{"formula": "(001) Sc3Mo4 surface", "sg": "I4/mmm, tetragonal", "case": "film 12.6 angstroms in thickness", "xc": "HISS", "computed energy band gap [eV]": 0.0}